Simulation summary

formula; symmetry; theory; remark; alloy formation enthalpy from the I4mm parent compounds SrZn2GeSi and SrCd2GeSi [meV per atom]
monoclinic SrZnCdGeSi; No. 5; HSE06; doubtful: the cell and its end members may not have kept one structure; 23.33